| Compound | Space group | System | Theory | Remark | Result |
|---|---|---|---|---|---|
| CeOS | F-43m, no. 216 | - | DFT (PBE) | doubtful | total (electronic + ionic) dielectric constant 73.1 |
| SnPbS2 | P4/mmm | +1.5% shear strain between [110] and [001] | DFT (PBEsol) | - | avg. NN distance rNN 2.913 Å; shortest Pb nearest-neighbour distance 2.913 Å; distance from Pb to its farthest first-shell neighbor 2.914 Å |